{"formula": "LuScY₂O₆", "sg": "Cm", "xc": "HSE06", "calculated band gap [eV]": 5.65}
{"formula": "PbSnTe2", "sg": "P4/mmm", "xc": "r²SCAN", "calculated band gap [eV]": 0.22}
{"formula": "Al2AsP", "sg": "P-4m2", "xc": "PBE", "calculated band gap [eV]": 1.27}
{"formula": "GaBP₂", "sg": "R3m", "xc": "PBEsol", "calculated band gap [eV]": 0.30}
{"formula": "HfTiSi2O8", "sg": "Imm2", "xc": "PBE", "calculated band gap [eV]": 1.92}
{"formula": "NiCo₂SiGe", "sg": "P3m1", "xc": "PBE", "calculated band gap [eV]": 0.00}
{"formula": "CoNiPtSi₆", "sg": "Imm2", "xc": "r²SCAN", "calculated band gap [eV]": 0.00}
{"formula": "InGaNSb", "sg": "Cm", "case": "sheet, 1 layer", "xc": "PBEsol", "calculated band gap [eV]": 0.00}
{"formula": "α-PbF₂", "xc": "PBE+rVV10L", "calculated band gap [eV]": 4.25, "lab value": "PbF2 (CaF2 type, Fm-3m): band gap = 5.0 eV (approximate)"}
{"formula": "Al5P3Sb2", "sg": "I-4m2", "case": "(100) surface, 4.1 Å film", "xc": "HSE06+D3(BJ)", "calculated band gap [eV]": 1.93}
{"formula": "Al5In3Ga4Te2Se10", "case": "sheet", "xc": "PBE+D4", "calculated band gap [eV]": 1.71}
{"formula": "SrPd₂P₂ (100)", "sg": "I4/mmm", "case": "8.4 Å thin film", "xc": "PBEsol", "calculated band gap [eV]": 0.00, "lab value": "bulk SrPd2P2 (ThCr2Si2 type, I4/mmm): band gap = 0 eV (a metal, no gap)"}